formula, symmetry, theory, result, measured
Na2AgPaBr8, "P2/m, No. 10", HSE06, calculated min. direct gap 2.03 eV; calculated SOC-corrected band gap 1.81 eV; calculated lowest direct bandgap including spin-orbit interaction 1.85 eV, -
TlBaVS4, "P21/m, No. 11", r2SCAN+rVV10, calculated min. direct gap 1.88 eV; calculated SOC-corrected band gap 1.74 eV, -
K2Sr2PuO6, "C2/m, No. 12", HSE06, calculated min. direct gap 2.71 eV, -
2H-YCuO2, -, HSE06, calculated min. direct gap 4.06 eV; calculated SOC-corrected band gap 3.93 eV, YCuO2 (phase not stated): optical gap = 3.5 eV
C8H10CuN4O6, "P-1, No. 2", HSE06, calculated min. direct gap 3.34 eV, -
KTlAl2Br8, "R-3, No. 148", HSE06, calculated min. direct gap 5.66 eV; calculated SOC-corrected band gap 4.93 eV; calculated lowest direct bandgap including spin-orbit interaction 4.99 eV, -
(H5O2)(BF4), "P21/c, No. 14", HSE06, calculated min. direct gap 9.22 eV; calculated SOC-corrected band gap 9.19 eV, -
C4H8ClF2NO2, "P21/c, No. 14", HSE06, calculated min. direct gap 6.29 eV; calculated SOC-corrected band gap 6.20 eV, -
NaZnSiO3(OH), "P212121, No. 19", HSE06, calculated min. direct gap 5.38 eV; calculated SOC-corrected band gap 5.38 eV, -
CaTiN2, "P4/nmm, No. 129", HSE06, calculated min. direct gap 1.94 eV; calculated SOC-corrected band gap 1.92 eV, -
YbPd(CO3)2, "P-1, No. 2", HSE06, calculated min. direct gap 0.96 eV, -
Na2EuIO6, "P21/c, No. 14", HSE06, calculated min. direct gap 3.27 eV, -
Ga2TeSe2, "Cc, No. 9", HSE06, calculated min. direct gap 1.15 eV; calculated SOC-corrected band gap 1.09 eV; calculated lowest direct bandgap including spin-orbit interaction 1.11 eV, -
InSiTe3, C2/m, HSE06, calculated min. direct gap 1.18 eV; calculated SOC-corrected band gap 0.92 eV; calculated lowest direct bandgap including spin-orbit interaction 1.17 eV, -
ordered TiI0.5Cl1.5, "Pmn21, No. 31", HSE06, calculated min. direct gap 2.77 eV; calculated SOC-corrected band gap 2.59 eV, -
Li2ZrN2, "P-3m1, No. 164", HSE06, calculated min. direct gap 3.54 eV; calculated SOC-corrected band gap 2.76 eV, -
C2H5ClN4, "P21/c, No. 14", r2SCAN+rVV10, calculated min. direct gap 4.68 eV, -
Tl2BiSbTe4, "P2/m, No. 10", HSE06, calculated min. direct gap 0.46 eV; calculated SOC-corrected band gap 0.08 eV; calculated lowest direct bandgap including spin-orbit interaction 0.16 eV, -
ordered In0.25Al0.75BO3, "R32, No. 155", HSE06, calculated min. direct gap 4.95 eV; calculated SOC-corrected band gap 4.87 eV, -
Ra2UZrO6, "Fm-3m, No. 225", HSE06, calculated min. direct gap 2.33 eV, -
Sr2Zn2P3, "C2/m, No. 12", GW (G0W0@r2SCAN), calculated min. direct gap 1.08 eV; Z_VBM 0.76; quasiparticle renormalization factor Z at the CBM 0.78; calculated SOC-corrected band gap 1.04 eV; calculated lowest direct bandgap including spin-orbit interaction 1.08 eV, -
albite (NaAlSi3O8), -, HSE06, calculated min. direct gap 6.96 eV; calculated SOC-corrected band gap 6.87 eV, -
ZnFeP2O7, P-1, HSE06, calculated min. direct gap 3.91 eV, -
KPbGaF6, "P312, No. 149", HSE06, calculated min. direct gap 6.00 eV; calculated SOC-corrected band gap 5.40 eV; calculated lowest direct bandgap including spin-orbit interaction 5.69 eV, -
C2H10Ce2F10N2, "C2/c, No. 15", HSE06, calculated min. direct gap 4.24 eV; calculated SOC-corrected band gap 4.12 eV; calculated lowest direct bandgap including spin-orbit interaction 4.12 eV, -
LaTiTeO6, P-31c, HSE06, calculated min. direct gap 0.99 eV, -
AgCrZrS4, P2/m, HSE06, calculated min. direct gap 1.48 eV, -
CuMn2Br5, "Cm, No. 8", HSE06, calculated min. direct gap 3.83 eV, -
MgMnF6, "R-3, No. 148", HSE06, calculated min. direct gap 5.19 eV, -
Ba2CuAlF9, "P21, No. 4", r²SCAN, calculated min. direct gap 1.12 eV, -
SrCdBiF, "P4/nmm, No. 129", HSE06, calculated min. direct gap 1.04 eV; calculated SOC-corrected band gap 0.40 eV; calculated lowest direct bandgap including spin-orbit interaction 0.43 eV, -
RbAlTi3O8, Cm, r²SCAN, calculated min. direct gap 3.07 eV, -